First-principles data

UMoO5 in No. 15 by r²SCAN+U => m_e* along c 1.2 mₑ, m_e* along b 6.3 mₑ, conduction-band effective mass along the bc-plane normal 30 mₑ
Li2PaTaO6 in No. 14 by r²SCAN => electron mass 12° off the ab-plane normal 6.3 mₑ, m_e* along b 10 mₑ, effective mass m_n* for electrons 12° away from the a axis 11 mₑ
Cu2AuF6 in No. 15 by r²SCAN => m_e* along b 2.6 mₑ, effective mass m_n* for electrons 7° away from the a axis 3.4 mₑ, electron mass 7° off the ab-plane normal 40 mₑ
KZn4SbO7 in No. 186 by r²SCAN => electron effective mass in the ab plane 0.23 mₑ, m_e* along c 0.22 mₑ
LiGdCr2O8 in No. 119 by r²SCAN => electron effective mass in the ab plane 1.2 mₑ, m_e* along c 1.2 mₑ
RbNiSbF6 in No. 143 by r²SCAN+U => electron effective mass in the ab plane 7.3 mₑ, m_e* along c 9.0 mₑ
KSn3Br7 in C2/m by r²SCAN+rVV10 => electron effective mass along an axis tilted 5 degrees from [101] 0.26 mₑ, m_e* along b 0.35 mₑ, conduction-band effective mass at 21° from the c axis 2.4 mₑ
PbSnTe2 in R-3m by r²SCAN+rVV10 => electron effective mass in the ab plane 0.19 mₑ, m_e* along c 0.19 mₑ
HgZrI2 in No. 160 by r²SCAN+rVV10 => electron effective mass in the ab plane 0.63 mₑ, m_e* along c 0.44 mₑ
SrZnOS (strontium zinc oxysulfide) in No. 62 by r²SCAN => m_e* along b 0.24 mₑ, m_e* along c 0.30 mₑ, electron m* (∥ a) 0.40 mₑ
Mg2BeBr6 in C2/c by r²SCAN+rVV10 => conduction-band effective mass at 4° from the c axis 0.38 mₑ, effective electron mass m*_e (⊥ to that direction) 0.36 mₑ
Na2SrMg(PO4)2 in No. 14 by r²SCAN => effective electron mass at 5° to the a* axis 0.46 mₑ, effective electron mass m*_e (⊥ to that direction) 0.49 mₑ
AgSbF4 in I41md by r²SCAN => electron effective mass in the ab plane 6.7 mₑ, m_e* along c 0.59 mₑ
Na2CaWF8 in No. 47 by r²SCAN+U => electron m* (∥ a) 0.67 mₑ, m_e* along b 28 mₑ
Na4AlV3O8 in No. 12 by r²SCAN+U => electron effective mass along an axis tilted 5 degrees from [10−1] 2.9 mₑ, m_e* along b 4.6 mₑ, electron mass 26° off the ab-plane normal 6.5 mₑ
BaCa2Ti2O7 in No. 139 by r²SCAN => electron effective mass in the ab plane 0.46 mₑ
KLiTiO3 in No. 63 by r²SCAN => m_e* along c 1.2 mₑ, electron m* (∥ a) 2.0 mₑ, m_e* along b 20 mₑ
Sr2TmSbO6 in P21/c by r²SCAN => m_e* along b 0.41 mₑ, effective electron mass at 14° to the a* axis 0.43 mₑ, conduction-band effective mass at 14° from the c axis 0.44 mₑ
Ag2SnTe2S in No. 36 by r²SCAN+rVV10 => m_e* along c 0.061 mₑ, m_e* along b 0.083 mₑ, electron m* (∥ a) 0.15 mₑ
C12H16Cl2N4O5 in P-1 by r²SCAN+rVV10 => electron effective mass along an axis tilted 24 degrees from [1−10] 8.7 mₑ, electron effective mass along an axis tilted 15 degrees from [110] 11 mₑ, electron mass 8° off the ab-plane normal 23 mₑ
CsH2ClF8 in No. 2 by r²SCAN => electron effective mass along an axis tilted 6 degrees from [1−10] 2.7 mₑ, electron effective mass along an axis tilted 7 degrees from [110] 21 mₑ
Fr2EuH4 in No. 139 by r²SCAN+rVV10 => electron effective mass in the ab plane 0.38 mₑ
K2MgCl3F in No. 71 by r²SCAN => m_e* along b 0.41 mₑ, m_e* along c 0.42 mₑ, electron m* (∥ a) 0.50 mₑ
Na2CrSiO4(CO3) in No. 11 by r²SCAN+U => m_e* along b 1.7 mₑ
CsTlOsCl6 in No. 5 by r²SCAN+rVV10 => electron m* (∥ a) 10 mₑ
Fe4OF7 in No. 36 by r²SCAN+U => electron m* (∥ a) 42 mₑ
BeCdSn2P4 in No. 82 by r²SCAN => electron effective mass in the ab plane 0.22 mₑ, m_e* along c 0.44 mₑ
In2TeSe2 in I41md by r²SCAN+rVV10 => electron effective mass in the ab plane 0.20 mₑ, m_e* along c 0.21 mₑ
MnO(PO4) in C2/c by r²SCAN+U => electron effective mass along [101] 1.3 mₑ, electron effective mass along [10−1] 17 mₑ, m_e* along b 50 mₑ
NaGaOS in No. 26 by r²SCAN => electron m* (∥ a) 0.23 mₑ, m_e* along b 0.37 mₑ, m_e* along c 0.38 mₑ
SrDy2S4 in Pnma by r²SCAN => m_e* along b 0.32 mₑ, m_e* along c 0.68 mₑ, electron m* (∥ a) 1.1 mₑ
BaPt4P6 in C2/c by r²SCAN => electron mass 12° off the ab-plane normal 0.18 mₑ, m_e* along b 0.45 mₑ, effective mass m_n* for electrons 12° away from the a axis 0.49 mₑ